r2SCAN run on La1 Mg1 Zn2 in Fm-3m, No. 225 finished: net moment = 0.00 μB per atom
r2SCAN+rVV10 run on Au4 I5 Tl1 in P-42_1m, No. 113 finished: net moment = 0.00 μB per atom
r2SCAN run on Ni2 Th1 in P6/mmm, No. 191 finished: net moment = 0.00 μB per atom
r2SCAN run on Li1 Mg1 Mn2 S4 in Pc, No. 7 finished: net moment = 1.12 μB per atom
r2SCAN+rVV10 run on Bi1 Cl1 O2 Sn1 in I4mm, No. 107 finished: net moment = 0.00 μB per atom
r2SCAN+rVV10 run on Na4CrO2F3 in P21/m finished: net moment = 0.00 μB per atom
r2SCAN+U run on Fe4 Na5 O22 P5 in C2, No. 5 finished: net moment = 0.00 μB per atom
r2SCAN run on BaLa2CoO5 in I4/mcm finished: net moment = 0.00 μB per atom